Computed values

formula	symmetry	method	formation enthalpy [eV/atom]
Cl6Cu2InTl	R-3	DFT-PBEsol	-0.82